| crystal | functional | net Bader charge of the adsorbate [e] | work-function difference between the surface with and without the adsorbate, one adsorbate per 1.07 nm² [eV] | largest harmonic frequency of the adsorbed species [cm-1] |
|---|---|---|---|---|
| surface-bound SiCl2CH3 on (10-11)-oriented hexagonal MoSi2 with silicon termination | rev-vdW-DF2 | -0.01 | -0.06 | 3033 |